According to HISS, a neutral Br vacancy (5-fold site) in Rb$_2$ZrBr$_6$ (I4/m) (periodic cell with 36 atoms) has a calculated largest spacing between adjacent energy levels near the Fermi level of 3.021 eV, a total magnetic moment per cell of 1 μB and a maximum site-projected spin moment of 0.625 μB. According to r2SCAN, Mg6IrPd2 (P-3m1) has a DOS within ~0.2 eV of E$_F$ of 0.338 states/eV per atom. At the r2SCAN level, vanadium at the Zr position in Zr$_3$Mo$_3$N$_4$ (R32) (site fraction 1/12) shows an a-axis lattice constant of 5.269 angstrom, a unit cell dimension c of 15.65 angstrom, a doped-site bond distance d$_{avg}$, averaged over the 4 nearest neighbours of 2.151 angstrom and an atomic volume change ΔΩ/Ω$_0$ of -1.314 %. According to r2SCAN, Ni at the N position in pyrite-type GeN$_2$ (site fraction 1/16) has an a-axis lattice constant of 4.770 angstrom, a mean dopant–nearest-neighbour distance of 1.740 angstrom and an atomic volume change ΔΩ/Ω$_0$ of 5.980 %. At the PBEsol level, Ba substituting for Ca (4-fold site) in Ca4PdN2 (Cmcm) (1 in 16) shows a calculated largest spacing between adjacent energy levels near the Fermi level of 0.551 eV and a calculated electronic gap between occupied and empty levels of 0.551 eV. At the r2SCAN level, Zr at the Sc position (next to 1 Pd, 4 Rh and 3 Zn) in Sc$_4$Rh$_2$PdZn (R-3m) (site fraction 1/16) shows an a-axis lattice constant of 4.611 angstrom, a unit cell dimension c of 22.68 angstrom, a doped-site bond distance d$_{avg}$, averaged over the 8 nearest neighbours of 2.806 angstrom and an atomic volume change ΔΩ/Ω$_0$ of 0.416 %. At the PET-OMAD-S (machine-learned potential) level, Ir$_2$Pt (P-3m1) shows a formation enthalpy of 0.03 eV per atom. At the HSE12s level, neutral Ru on the Al site in Ti$_3$Ru$_4$Al (Pmmm) (periodic cell with 32 atoms) (remark: doubtful: the average over energy may be far from the value at the Fermi level itself, and can even change the other way) shows a DOS within ~0.4 eV of E$_F$ of 0.279 states/eV per atom.